Computed values

r2SCAN meta-GGA predicts that polar orthorhombic (Pca21) ZrO2 with Ti on 6.25% of the cation sites (clamped to the polar phase's (001) plane at +1% biaxial strain, in its own lowest orientation, one quasi-random Zr30Ti2O64 cell) (remark: not checked against measurements) has a shortest lattice parameter of the pseudocubic cell of 5.034 angstrom, an intermediate axis length of the pseudocubic unit cell of 5.103 angstrom and a largest pseudocubic lattice parameter of 5.341 angstrom.
r2SCAN meta-GGA gives a native Al interstitial (Alᵢ) in Al₃Y [P6₃/mmc] (remark: not checked against measurements) an effective defect formation energy in the stoichiometric compound at 300 °C of 3.33 eV.
r2SCAN meta-GGA gives Bi at the coincidence interface of Cu(111) with Ru(0001) (one solute atom per 0.72 nm², matched at 13:12 surface cells, rotated by 16.1°, Ru strained by -2.7% and -2.7%) (remark: this method missed its lab check; an idealized interface, with no sites tried inside the Ru; the conductor would break within itself first) a ΔW_sep per solute atom (Rice-Wang), solute on the Ru fracture surface, negative for embrittlement of -2.98 eV and a change in ideal work of separation per area, solute remaining on the Ru surface of -0.66 J m-2.
rev-vdW-DF2 on r²SCAN+rVV10 geometries gives the reaction Si-N + NH3 → Si-NH2 + H-N of one molecule with one Si-N bond in Si₄O₅N₂ (amorphous) (at one 1.76 Å bond picked as typical, with the attacked Si bonded to 3 O and 1 N, and the leaving N to 3 Si at angles of 111° and 119° to the bond) (remark: the same calculation in r2SCAN+rVV10 missed its lab check on reaction energies; a learned potential made the glass) a ΔE_r with respect to the isolated gas molecule and the empty glass host (exothermic if < 0) of 1.68 eV.
HSE06 (relaxed in HSE06) gives self-trapped holes (a peroxide at charge +2) in amorphous In-Ga oxide (In:Ga = 3:1) (on atoms within a few Å of an O site at the top of the valence band, originally bonded to In at 2.03 Å, In at 2.05 Å, In at 2.21 Å) (remark: a learned potential made the glass; not checked against measurements, and a related check on crystals missed; one site in one model; a lower form of another sort isn't counted) an effective two-electron correlation energy (U_eff) of -0.88 eV.
r²SCAN+rVV10 gives the etch step CCl4(g) → CCl3 (on 1 Ge) + Cl (on 1 Ge) (CCl4 breaking its C-Cl bond) on adsorbate-free Ge(100)-p(2×2), buckled dimers (1.28 nm² cell) a Cl-C separation at the saddle point (bond broken in the reaction) of 2.28 angstrom and a lower bound on the imaginary-mode wavenumber of the transition state of 224 1/cm.
rev-vdW-DF2 gives Ir(CH₂CHCHCH₂)(a) → Ir(a) + CH₂CHCHCH₂(a) on the (111) face of iridium a d(Ir–C) at the transition state for the bond being cleaved of 2.45 angstrom, an imaginary frequency of the transition state (magnitude, rigid slab) of 72 1/cm, a net QTAIM charge on the adsorbate in the transition state of -0.12 e and a ΔE_ZPE‡ for the forward reaction of -0.05 eV.
optB88-vdW//rev-vdW-DF2 gives the surface reaction H₂O* + F* ⟶ HF* + OH* on the Rh(211) slab (remark: not checked against measurements) a reaction energy with each species adsorbed separately of 0.17 eV.
r2SCAN meta-GGA gives Co on Al's site in zinc-blende AlAs [F-43m] (charge -1, 3 unpaired electrons) a distance of the cobalt atom from its nominal lattice position of 0.00 angstrom.
r²SCAN+rVV10 on rescaled r²SCAN geometries gives an interstitial F atom (Fᵢ) in NTa₂ [P3̄1m] (under 1 bar of F2, if no compound forms) (remark: not checked against measurements; beyond the dilute limit, so only a formal value) a common logarithm of the equilibrium F-to-host atom ratio in solid solution at 100 °C of 1.6 and a common logarithm of the equilibrium F-to-host atom ratio in solid solution at 400 °C of -1.3.
r2SCAN meta-GGA gives an interstitial W atom (Wᵢ) in ferroelectric LiO₃Ta (remark: the guest may have taken a host atom's site) a W–O nearest-neighbour bond length for charge +6 of 1.84 angstrom, a W–O nearest-neighbour bond length for charge +5 of 1.85 angstrom, a W–O nearest-neighbour bond length for charge +4 of 1.96 angstrom, a W–O nearest-neighbour bond length for charge +3 of 2.08 angstrom and a W–O nearest-neighbour bond length for charge +2 of 2.11 angstrom.
DFT (PBEsol) gives the band of the Si-H stretch of SiH bonded to three Si (2 modes per cell) at the reacting site before the step Si2H5* → SiH* + SiH4(g) (at two bonded surface atoms (Si-Si2H5 and Si-H)) on Si(110) surface with all other sites capped by H (1.3 nm² cell) (remark: not checked against measurements; rough, from few k-points) a sum of the two in-plane components of the infrared intensity per cell of 140 km/mol.
r2SCAN meta-GGA predicts that a freestanding 1.17 nm (101̄0) film of Ru [P6₃/mmc] (10 atomic layers, both faces Ru-terminated and cut 0.78 Å above the next layer, with 8.7 N atoms/nm² adsorbed in an ordered layer on the top face, 300 K, current along [1-210], by projection on atomic spheres) (remark: magnetic here, unlike the bulk, perhaps spuriously; functionals differ widely on its moments) has a relative contribution of adsorbed nitrogen to the ballistic conductance of 1.8 %, a relative contribution of atomic layer 1 from the top to the ballistic conductance of 9.8 %, a relative contribution of atomic layer 2 from the top to the ballistic conductance of 9.7 %, a relative contribution of atomic layer 3 from the top to the ballistic conductance of 10.4 %, a relative contribution of atomic layer 4 from the top to the ballistic conductance of 9.0 % and a relative contribution of atomic layer 5 from the top to the ballistic conductance of 9.2 %.
DD-r²SCAN gives a vacancy of Hf in monoclinic HfO2 [P21/c] (net spin 1 μB at charge +1 and 0 μB at charge 0) (remark: the same atoms are lower as another defect; the host also self-traps holes; such values missed their lab check) a vertical PL energy, valence band hole captured by the defect at q = 0 of 0.06 eV and a vertical photoionization energy for hole emission from charge state +1 of 2.76 eV.
optB88-vdW//r²SCAN+rVV10 predicts that the reaction Ru(EtCp)2 → C14H17Ru* + H* (by C-H scission; Ru(EtCp)2 = bis(ethylcyclopentadienyl)ruthenium) at a full inhibitor layer of 3-hexyne (bound by hexyne → C6H9* + ½ H2; 3.3 per nm²) on clean Mo(110) (1.54 nm² cell) (remark: not checked against measurements; an unconfirmed saddle; the inhibitors move aside, over an unknown barrier) has an energy of the transition state with respect to the separated reactants of 1.24 eV, an E_a from the adsorbed state of 2.22 eV and a change in transition-state energy on inhibition, inhibited minus uninhibited, most favourable site on each surface of 3.73 eV.
HSE06 hybrid DFT predicts that As at the O position (As_O) in B4 OZn (charge 0, spin 1/2, about Cs symmetry, nucleus: Zn with 3 O at 1.96 to 1.98 Å and 1 As at 2.35 Å, 2.35 Å from the atom with the most spin) has a zinc-67 nuclear quadrupole coupling constant (NQCC) of 16.6 MHz, a η_EFG of 0.73, an integrated spin magnetization in the atom's Voronoi volume of 0.047 electrons, a s contribution to the site's PAW-sphere spin magnetisation of 0.002 electrons, a p-projected spin magnetization within the atom's PAW sphere of 0.013 electrons and a d-orbital spin population in the atom's PAW sphere of 0.015 electrons.
HSE06 (partly with r²SCAN force constants) + T-matrix and Boltzmann transport predicts that Er at the Ga position (Er_Ga) in monoclinic Ga₂O₃ (octahedral Ga site, neutral, 1e20 defects/cm³, axes b < c < a) (remark: the same calculation in r2SCAN missed its lab check) has an a-axis phonon thermal conductivity at room temperature of 9.65 W/mK, a lattice thermal conductivity along the b axis at room temperature of 15.8 W/mK and a κ_lat normal to the ab plane at room temperature of 12.5 W/mK.
PBE0-D3(BJ) gives the gas-phase reaction WF4 → WF3 + F a bond dissociation enthalpy, ΔH_298 of 491.3 kJ/mol and an entropy of reaction at 298 K and 1 bar of 146 J/(mol K).
r2SCAN meta-GGA predicts that an In atom (bonded to 4 O and 1 H; to 5 O without the defect; 1.81 Å from the defect) at an O vacancy holding one H (charge -1; as H on metal; the missing O was bonded to 1 In and 2 Zn; nearest metals Zn at 1.9 Å, In at 2.4 Å, Zn at 2.8 Å, Ga at 3.2 Å and Ga at 3.4 Å) in amorphous InGaZnO4 of low density (5.24 g/cm³) (remark: not checked against measurements; a learned potential made the glass; metals trap two of the electrons, and in HSE06 such forms are almost never as stable as charge +1; without the cell's charged background, about 0.2 eV higher per unit of positive charge; with the core hole its sign may differ) has an initial-state contribution to the In 1s binding energy shift from the average over In atoms in the defect-free film of 0.54 eV and a ΔE_B(In 1s, initial state) with respect to the same site in the defect-free cell of 0.41 eV.
r2SCAN meta-GGA gives the Si vacancy (V_Si) in HfSi₂ [Cmcm] (remark: this method missed its lab check on diffusion in compounds) an E_a of diffusion along [001], formation energy included, stoichiometric material at 300 °C of 0.99 eV.
RPBE ΔSCF on r²SCAN+rVV10 geometries predicts that a surface Ru atom (bonded to H, 6 Al and 4 Ru, and to As of the adsorbate; 0.1 Å above the adsorbate-free surface's top heavy atom; one of 2 alike) beside reacted AsH3 (split into AsH (on Al and Ru) and 2 × H (on Ru)) on bare (110) face of RuAl (coverage 1.00 per nm²) (remark: its lab check passed, but had no case like this; other products may be lower) has a Ru 3d5/2 BE shift from the substrate signal of 0.32 eV.
r2SCAN meta-GGA gives a free-standing 0.75 nm diameter [010] nanowire of RhSi [Pnma] (10 atoms per repeat, as Rh5Si5) a broken-bond fraction of the ideal bulk-truncated structure (bulk bonds ≤ 2.89 Å) of 32 % and a proportion of under-coordinated atoms in the unrelaxed, as-cut geometry of 80 %.
a collision-limit estimate on CCSD(T)//PBE0-D3(BJ) predicts that the gas-phase reaction AlMe3(py) → AlMe3 + pyridine (py: pyridine) (remark: not checked against measurements) has a log10 of the upper limit to the high-pressure-limit rate constant (s⁻¹) at 200 °C of 6.2, a log10 of the upper limit to the high-pressure-limit rate constant (s⁻¹) at 300 °C of 8.3 and a log10 of the upper limit to the high-pressure-limit rate constant (s⁻¹) at 400 °C of 9.7.
transition-state theory on HSE06-D3(BJ)//r²SCAN+rVV10 gives the reaction RuO4 → RuO4* (with its Ru=O added across a bond of the surface's Si, which opens) on amorphous SiO2 with 4.1 F per nm² (1.45 nm² cell, gas at 10 Pa) (remark: r2SCAN+rVV10 missed its lab check on sticking probabilities; a higher saddle may lie on the way; an unconfirmed saddle; one patch of a glass that a learned potential made; the slab has a lower form; with estimated vibrations) an Arrhenius activation energy E_a with the adsorbed state as initial state, T = 250 °C of 1.20 eV, a common logarithm of the forward reaction rate coefficient (per second, from the adsorbed state) at 250 °C of -0.4 and a log10 of the forward turnover frequency in s⁻¹ at 250 °C, neglecting the reverse reaction of -6.6.